First-principles data

[r²SCAN] YF3 (Pnma), La migration by the interstitial mechanism, orthorhombic, charge +3 (remark: In r2SCAN a form with the displaced host atom further from the guest, or the host further rearranged, lies up to 0.4 eV below the lowest compact form): E_mig within the (1 0 0) plane = 1.76 eV, upper limit of the migration energy for three-dimensional diffusion = 2.10 eV
[r²SCAN] TaN (P-6m2), W migration by the vacancy mechanism, WC-type, on Ta's site, paired with a vacancy of Ta: migration barrier height along [0 0 1] = 3.96 eV, energy at the top of the highest solute-atom jump = 2.14 eV, upper limit of the migration energy for three-dimensional diffusion = 4.30 eV
[r2SCAN+U on a learned potential's paths] pyroxmangite (MnO3Si) (P-1), Mn vacancy diffusion, ion charge: 2, path: the easiest: activation energy for migration = 1.02 eV
[HSE06 on a learned potential's paths] calcium ferrite-type Al2CaO4, Ca vacancy diffusion, ion charge: 2, path: the easiest: activation energy for migration = 1.08 eV
[RPA+ on HSE06's orbitals] cuprite Cu2O, interstitial Ni (Ni_i) diffusion, charge state 0 (remark: At the highest saddle the closed shell isn't the lowest electronic state; In earlier runs, with structures that HSE06 relaxed itself, its barrier was 0.75 eV, so r2SCAN's may not suit this or the later methods; this method missed its lab check): ΔEm for three-dimensional migration = 0.99 eV
[r2SCAN+rVV10 on a learned potential's paths] orthorhombic Sb2Se3, Se vacancy diffusion, ion charge: -2, path: the easiest: activation energy for migration = 0.66 eV
[r2SCAN on a learned potential's paths] B3Nb2 (Cmcm), interstitial B (B_i) diffusion, path: the easiest: activation energy for migration = 2.06 eV
[r²SCAN] ZnTe (F-43m), Ta migration by the interstitial mechanism, zinc-blende, charge +1, unpaired electrons: 2 (remark: The search reached its limit of time before it had tried every likely hop, so a lower path is likelier than usual): ΔEm for 3D migration = 1.34 eV
[r²SCAN] ZnO (P63mc), F migration by the vacancy mechanism, wurtzite, on O's site, paired with a vacancy of O, charge +3 (remark: The guest and the vacancy have formal charges of one sign, so they may repel, and be kept together only by the definition; The lowest form's or the saddle's largest moves, in the smaller cell and then in HSE06, add up to over 0.8 Å, so HSE06's value is less sure): E_mig within the (0 0 1) plane = 1.28 eV, energy at the top of the highest solute-atom jump = 0.94 eV, upper limit of the migration energy for three-dimensional diffusion = 1.49 eV
[r2SCAN on a learned potential's paths] spinel Ga2O4Zn (Fd-3m), interstitial Zn (Zn_i) diffusion, ion charge: 2, path: the easiest: activation energy for migration = 0.30 eV
[HSE] wurtzite GaN, interstitial Fe (Fe_i) diffusion, charge state +1, unpaired electrons: 3: E_mig within the (0 0 1) plane = 0.96 eV
[r2SCAN on a learned potential's paths] Al2Co3Ga (P4/mmm), interstitial Co (Co_i) diffusion, path: the easiest: activation energy for migration = 0.40 eV
[r²SCAN] C54 Si2Ti, Ti-vacancy-assisted migration of Ti-site vanadium: migration barrier height along [0 1 1] = 4.16 eV, energy at the top of the highest solute-atom jump = 4.16 eV, upper limit of the migration energy for three-dimensional diffusion = 4.53 eV
[HSE] θ-Al2O3, interstitial K (K_i) diffusion, charge state +1: migration barrier height along [0 1 0] = 0.78 eV
[r2SCAN on a learned potential's paths] BiO7Ti8 (Cmmm), O vacancy diffusion, path: the easiest: activation energy for migration = 1.59 eV
[HSE] rocksalt MgO, Mg-vacancy-assisted migration of Mg-site Sc, charge state -1 (remark: this method missed its lab check): ΔEm for three-dimensional migration = 2.93 eV
[HSE06 on a learned potential's paths] monoclinic NiO4W, Ni vacancy diffusion, ion charge: 2, path: the easiest: activation energy for migration = 1.72 eV
[r2SCAN on a learned potential's paths] AlB2-type B2Mg (P6/mmm), B vacancy diffusion, path: the easiest: activation energy for migration = 2.04 eV
[HSE] ordered crystalline GaInO4Zn, interstitial Ca (Ca_i) diffusion, charge state +2 (remark: this method missed its lab check): E_mig for diffusion along [0 1 0] = 1.44 eV
[r²SCAN] zincblende AsB, interstitial Sn (Sn_i) diffusion, charge state +2 (remark: r2SCAN's barrier changed by +1.13 eV from the smaller supercell to the larger, so it may not be converged in the cell's size; In r2SCAN the search met a form with two or more host atoms on other elements' sites, 2.9 eV under the path's top; this method missed its lab check): ΔEm for three-dimensional migration = 3.09 eV
[r²SCAN] rutile GeO2, interstitial Mn (Mn_i) diffusion, charge state +3, unpaired electrons: 4: migration barrier height along [0 0 1] = 0.61 eV, upper limit of the migration energy for three-dimensional diffusion = 1.59 eV
[RPA+ on HSE06's orbitals] zincblende CdTe, interstitial Na (Na_i) diffusion, charge state +1 (remark: this method missed its lab check): ΔEm for three-dimensional migration = 0.58 eV
[RPA+ on HSE06's orbitals] bixbyite O3Y2, O vacancy diffusion, charge state +2 (remark: not checked against measurements): activation energy for one nearest-neighbor hop (2.92 Å) = 1.02 eV
[r²SCAN] polar orthorhombic HfO2, interstitial Ca (Ca_i) diffusion, charge state +2 (remark: r2SCAN's barrier changed by +0.47 eV from the smaller supercell to the larger, so it may not be converged in the cell's size; this method missed its lab check): E_mig for diffusion along [0 0 1] = 2.17 eV